First-principles data

Formula  Case  Theory  Remark  Potential energy with respect to the substrate at rest and the projectile at infinite separation [eV]
GaN(0001) partially Cl-terminated, 3 Cl to every 4 top-layer Ga  one impact of a neutral 5 eV H atom, 0° incidence, line of flight 1.42 Å from Cl located 1.8 Å above the top and 0.16 Å from Ga located 0.1 Å under the top, surface temperature 0 K, at the frame of greatest force on the projectile  RPBE on r2SCAN geometries  not checked against measurements; one trajectory, not a mean  4.08
F-passivated 2×1 Si(100) surface with each dimer atom capped by a single F  one impact of a neutral 50 eV Ar atom, incident at 55° from the normal, on a line that passes 1.84 Å from F 1.5 Å above the top and 1.23 Å from F 1.5 Å above the top, slab at 0 K, at the moment of the greatest force on the projectile  PBEsol on r2SCAN geometries  not checked against measurements; one trajectory, not a mean  11.42
clean W(110) surface  one impact of a neutral 25 eV Kr atom, incidence along the surface normal, lateral distance 0.87 Å to an W at the top and 0.84 Å to an W 2.1 Å below the top, slab temperature 0 K, at peak projectile force  r2SCAN  not checked against measurements; one trajectory, not a mean  15.12
monolayer hexagonal BN (h-BN), freestanding  one impact of a neutral 35 eV Ar atom, incident along the normal, on a line that passes 0.71 Å from B at the top and 0.73 Å from N at the top, slab at 0 K, at the moment of the greatest force on the projectile  RPBE on r2SCAN geometries  not checked against measurements; one trajectory, not a mean  16.41
hydroxylated m-HfO2 (-111) bearing 2.3 on-top and 2.3 bridge-bonded OH/nm², after replacement of OH by Cl at 3.1/nm²  one impact of a neutral 25 eV Ar atom, incidence along the normal, b = 1.87 Å to O at the top and b = 0.10 Å to Hf at depth 1.0 Å below the top, aimed 0.1 Å from the highest Hf atom, slab at 0 K, when the force on the projectile is greatest  r2SCAN  not checked against measurements; one trajectory, not a mean  19.95
free sheet of graphene  one impact of a neutral 50 eV Ar atom, incident axis tilted 75° from the surface normal, two top-layer C atoms 1.77 and 1.39 Å off axis, slab T = 0 K, at the time step of largest force on the projectile  r2SCAN  not checked against measurements; one trajectory, not a mean  3.13
reconstructed, unterminated β-Si3N4(0001) slab  one impact of a neutral 75 eV Ar atom, incident along the normal, aimed at a point 0.1 Å from the highest Si atom, on a line that passes 0.10 Å from Si 0.6 Å below the top and 1.66 Å from N at the top, slab at 0 K, at the moment of the greatest force on the projectile  RPBE on r2SCAN geometries  not checked against measurements; one trajectory, not a mean  38.13
clean (100) surface of TiN  one impact of a neutral 15 eV Ar atom, incident along the normal, aimed at a point 0.1 Å from the highest Ti atom, on a line that passes 0.10 Å from Ti 0.2 Å below the top and 0.10 Å from N 2.2 Å below the top, slab at 0 K, at the moment of the greatest force on the projectile  r2SCAN  not checked against measurements; one trajectory, not a mean  9.86
α-cristobalite SiO2(101) at 4.9 single silanols nm⁻² after addition of HCl (2.5 nm⁻²)  one impact of a neutral 50 eV Ar atom, incident along the normal, aimed at a point 0.1 Å from the highest Si atom, on a line that passes 1.16 Å from H 0.5 Å above the top and 0.81 Å from O 0.1 Å below the top, slab at 0 K, at the moment of the greatest force on the projectile  r2SCAN  not checked against measurements; one trajectory, not a mean  12.18